DFT results

Formula	Case	Functional	Remark	Bond dissociation energy at 0 K [eV]
gas-phase dissociation Si(NH2)(NMe2)3 → Si(NH2)(NMe2)2 + NMe2	-	PBE0-D3(BJ)//ωB97X-D3(BJ)	not checked against measurements	4.00
the gas-phase dissociation HfCl4(NCMe) → HfCl3(NCMe) + Cl	NCMe: acetonitrile	B2GP-PLYP-D3(BJ)//ωB97X-D3(BJ)	not checked against measurements	4.78
gas-phase dissociation BMe2(NH3) → BMe(NH3) + CH3	-	ωB97M-V//ωB97X-D3(BJ)	not checked against measurements	3.60
gas-phase dissociation 1-C6H12 → nPr + allyl	parent molecule: 1-hexene, allyl: allyl radical	PBE0-D3(BJ)//ωB97X-D3(BJ)	not checked against measurements	2.96
gas-phase dissociation Si(NEt2)(OMe)2 → Si(OMe)2 + NEt2	-	B2GP-PLYP-D3(BJ)//ωB97X-D3(BJ)	not checked against measurements	1.94
gas-phase dissociation GaMe2(tBu) → GaMe(tBu) + CH3	-	B2GP-PLYP-D3(BJ)//ωB97X-D3(BJ)	not checked against measurements	3.13
the gas-phase dissociation Ga(OH)2 → Ga(OH) + OH	-	r²SCAN-D4//ωB97X-D3(BJ)	not checked against measurements	2.28
reaction SiF₃Br(g) → SiF₃(g) + Br(g)	-	CCSD(T)//ωB97X-D3(BJ)	not checked against measurements	4.25
gas-phase dissociation SnF4(py) → SnF4 + pyridine	py: pyridine	B2GP-PLYP-D3(BJ)//ωB97X-D3(BJ)	not checked against measurements	1.35
gas-phase dissociation ZnH(OMe) → ZnH + OCH3	-	PBE0-D3(BJ)//ωB97X-D3(BJ)	not checked against measurements	3.46
gas-phase dissociation NbO(OMe) → Nb(OMe) + O	-	r²SCAN-D4//ωB97X-D3(BJ)	not checked against measurements	7.53
reaction YH(g) → Y(g) + H(g)	-	r²SCAN-D4//ωB97X-D3(BJ)	not checked against measurements; an atom's spin-orbit lowering may be too small	2.50